Simulation summary

At the r2SCAN+rVV10 level, the monoclinic P21/c phase of ZrO2 with 3.12 cat.% Sn and an uncompensated O-vacancy site fraction of 1.56% (stress-free, one quasi-random Zr31SnO63 cell) (remark: not checked against measurements) shows an energy relative to the polar Pca21 phase of -22.5 meV per formula unit.
At the DFT (LDA) level, ZrO2:Ge (antipolar Pbca, 6.25% of cation sites, adjacent cation planes ⊥ polar-phase b filled sequentially) (stress-free, Zr30Ge2O64 cell) (remark: not checked against measurements) shows an energy relative to the polar Pca21 phase of 3.5 meV per formula unit.
At the DFT-PBEsol level, tetragonal (P42/nmc) Hf0.5Zr0.5O2 with La on 12.5% of the cation sites and Ta on 12.5% of the cation sites (stress-free, one quasi-random Hf12Zr12La4Ta4O64 cell) (remark: the same calculation in r2SCAN+rVV10 missed its lab check; the polar phase is strongly distorted; the tetragonal cell is distorted, and is tetragonal only on average) shows an energy relative to the polar Pca21 phase of -30.1 meV per formula unit.
According to DFT-r2SCAN, monoclinic (P21/c) HfO2 with La on 6.25% of the cation sites and compensating vacancies on 1.56% of the O sites (stress-free, one quasi-random Hf30La2O63 cell) (remark: not checked against measurements) has an energy relative to the polar Pca21 phase of -32.2 meV per formula unit.